GGA-PBEsol predicts that the (11-24) surface of MgVMo3N6 [P6322] has a γ$_{surf}$ of 2.30 J/m2.
r²SCAN predicts that the ($\bar{1}$ 1 1) Bi$_{3}$TaO$_{8}$ surface [P$\bar{1}$] has a γ$_{surf}$ of 0.61 J/m2.
r²SCAN predicts that the (210) surface of BiTiOsO6 [Pna21] has a γ$_{surf}$ of 0.99 J/m2.
r2SCAN+rVV10 predicts that the (1 1 1) NbMn$_{2}$ surface [Fd$\bar{3}$m] has a γ$_{surf}$ of 2.61 J/m2.
r²SCAN gives the (1 0 0) Sn$_{2}$TcO$_{6}$ surface [Pbcn] a γ$_{surf}$ of 1.19 J/m2.
r²SCAN gives the (0 1 2) Gd$_{2}$CrNiSi$_{4}$ surface [Pmmn] a γ$_{surf}$ of 1.61 J/m2.
r²SCAN gives the (1 1 0) La$_{2}$Re$_{3}$O$_{9}$ surface [Imma] a γ$_{surf}$ of 1.23 J/m2.
r²SCAN gives the (311) surface of MnCu4Sn [F-43m] a γ$_{surf}$ of 1.48 J/m2.
r²SCAN predicts that the (0 1 0) Mn$_{3}$FeTiN$_{4}$ surface [Cmm2] has a γ$_{surf}$ of 0.97 J/m2.
r2SCAN+rVV10 predicts that the (11-28) surface of ScBrCl [P63mc] has a γ$_{surf}$ of 0.44 J/m2.
GGA-PBEsol predicts that the (1 0 5) Y$_{7}$Zn$_{2}$H$_{10}$ surface [I4/mmm] has a γ$_{surf}$ of 1.18 J/m2.
GGA-PBEsol gives the (1 3 2) Ti$_{3}$BO surface [Cmcm] a γ$_{surf}$ of 2.45 J/m2.
r²SCAN predicts that the (211) surface of cubic perovskite SrCoO3 [Pm-3m] has a γ$_{surf}$ of 0.88 J/m2.
r²SCAN gives the (212) surface of NbV5Au2 [P-4m2] a γ$_{surf}$ of 2.40 J/m2.
r²SCAN predicts that the (21-31) surface of MnAs2O6 [P-31m] has a γ$_{surf}$ of 1.14 J/m2.
r²SCAN gives the (001) surface of Co7Ge3 [C2/m] a γ$_{surf}$ of 1.47 J/m2.
r²SCAN predicts that the (10-14) surface of MgZrN2 [R-3m] has a γ$_{surf}$ of 1.27 J/m2.
r²SCAN predicts that the (0 1 2) CaB$_{2}$O$_{4}$ surface [P2$_{1}$/c] (remark: perhaps lowered by a distortion) has a γ$_{surf}$ of 0.97 J/m2.
GGA-PBEsol gives the (10$\bar{1}$0) Zr$_{2}$Nb$_{3}$Fe$_{7}$ surface [P$\bar{3}$m1] a γ$_{surf}$ of 2.72 J/m2.
r2SCAN+U gives the (211) surface of FeMoF6 [Imma] a γ$_{surf}$ of 0.54 J/m2.
r²SCAN gives the (210) surface of PrZn3 [Pnma] a γ$_{surf}$ of 1.06 J/m2.
r²SCAN gives the (2 1 0) L21 Co$_{2}$MnAl surface a γ$_{surf}$ of 2.40 J/m2.
r2SCAN+rVV10 predicts that the (0 1 0) C$_{26}$H$_{22}$O$_{2}$N$_{6}$S$_{16}$ surface [P$\bar{1}$] has a γ$_{surf}$ of 0.11 J/m2.
GGA-PBEsol gives the (1 0 5) Ni$_{2}$Pd$_{3}$ surface [P4/nmm] a γ$_{surf}$ of 1.85 J/m2.